Q: What does LAK on r²SCAN geometries give for an O atom (bonded to 2 In and 1 Ga at 1.81 to 2.13 Å) in amorphous InGaZnO4 (cooled at 3 K/ps) (defect-free, quenched sample 7) (remark: such values missed their lab check; a learned potential made the glass)?
A: The ¹⁷O C_Q is 4.27 MHz.